{"formula": "As1 Bi1 Mn2 Na2", "sg": "P4mm", "xc": "PBEsol", "volume [Å³ per atom]": 22.1}
{"formula": "wurtzite MgTe", "sg": "P63mc", "case": "(0001) in-plane biaxial strain of +1.5%", "expt.": "unstrained MgTe (β, wurtzite, P63mc): band gap 3.49 eV (direct)", "xc": "GW (G₀W₀@PBE)", "calculated band gap [eV]": 3.35}